Simulation summary

(110)-oriented ordered Hg₀.₅Mg₀.₅S surface (P4/mmm, No. 123), 10.7 Å film by PBE (remark: doubtful: it includes the strain energy of another functional's geometry) => specific surface energy 0.2 J m⁻²
α-zinc thioaluminate by PBE => heat of formation -1.0 eV atom⁻¹
Ti4InAlC2 (P-6m2) by LDA => a-axis length 3.050 Å, c-axis lattice parameter 13.69 Å
Rh2O3 (R-3c) by PBEsol => volume 10 A^3/atom